First-principles data

r2SCAN+rVV10 predicts that the MoN/o-ZrO2/MoN stack in short circuit ((001)-oriented Pca2_1 film, N-terminated (0001) electrodes) (8 cation planes thick, NiAs-type MoN strained to fit the film, abrupt single-domain model, polarization counted from cubic fluorite, at the interface that the polarization points toward) (remark: not checked against measurements; the electrode is strained by up to 7.6%; an electrode reconstructed; the film reconstructed here) has an areal density of contacts from the film's O to the electrode's N of 3.8 per nm², a shortest length of contacts from the film's O to the electrode's N of 1.42 Å, a mean length of contacts from the film's O to the electrode's N of 1.42 Å, an areal density of contacts from the film's Zr to the electrode's N of 22.5 per nm², a shortest length of contacts from the film's Zr to the electrode's N of 2.16 Å and a mean length of contacts from the film's Zr to the electrode's N of 2.44 Å.